Computed values

When Y2Pd3Ag2 (space group C2/m, monoclinic) is calculated with DFT (r2SCAN), the atomic volume is 19.7 Å³/atom.